Simulation summary

When ordered PdIn0.5Ga0.5 [P4/mmm] is calculated with vdW-DF-cx, the density of states within about 0.2 eV of the Fermi energy is 0.385 states/eV per atom and the mean Fermi speed is 7.741 10⁵ m/s.

When the (110) surface of Ir2PtNiAl4 [P4mm] (10.4 Å film) is calculated with MS-PBEl, the density of states within about 0.2 eV of the Fermi energy is 0.473 states/eV per atom.